Simulation summary

compound  case  method  remark  lower limit of log10(uptake rate on TiN(100) / uptake rate on SiO₂) at 150 °C  lower limit of log10(uptake rate on TiN(100) / uptake rate on SiO₂) at 250 °C  lower limit of log10(uptake rate on TiN(100) / uptake rate on SiO₂) at 350 °C  upper limit of the common logarithm of the ratio of the uptake rate on the (100) surface of TiN to that on SiO₂ at 150 °C  upper limit of the common logarithm of the ratio of the uptake rate on the (100) surface of TiN to that on SiO₂ at 250 °C  upper limit of the common logarithm of the ratio of the uptake rate on the (100) surface of TiN to that on SiO₂ at 350 °C
bare TiN(100) versus amorphous SiO₂ with 4.1 OH per nm²  initial uptake of tricarbonyl(trimethylenemethane)ruthenium after the inhibitor hexafluoroacetylacetone (enol) (100 Pa; a layer with a one-molecule gap in each cell wherever it stays), precursor at 10 Pa  transition-state theory on rev-vdW-DF2//r²SCAN+rVV10 (no better than guessing on published processes)  this method missed its lab check on sticking probabilities; first steps on ideal surfaces, not a film's selectivity; one patch of a glass that a learned potential made; the limits are for a further step that takes 1 s or no time; the reference surface relaxed to a lower form; the slab has a lower form; this approach missed its lab check on selectivity; uptake on TiN(100) is rough  -19.3  -18.1  -17.1  -12.2  -7.8  -4.6